Calculated properties

compound  symmetry  system  theory  result
NbS  P-3m1  O substituting for S, 1 in 18  r2SCAN  energy of substitution -0.69 eV
chalcopyrite zinc silicon diarsenide  -  beryllium atom occupying a silicon lattice site (BeSi), 1 in every 8 substituted  r2SCAN  cell parameter a 5.558 Å; c-axis lattice parameter 10.98 Å; ⟨d⟩ from the doped site to its 4 NNs 2.264 Å; per-atom volume change ΔV/V$_0$ -1.179 %